According to r²SCAN+U, BaFe₂(P₂O₇)₂ [C2/c] has an electrons per atom (filled shells, O 2p) of 5.1 and a band centre from the valence band top (filled shells, O 2p) of -2.95 eV. At the r2SCAN meta-GGA level, YbP₂O₆ [Cc] shows an electrons per atom (filled shells, O 2p) of 4.5 and a band centre from the valence band top (filled shells, O 2p) of -8.29 eV.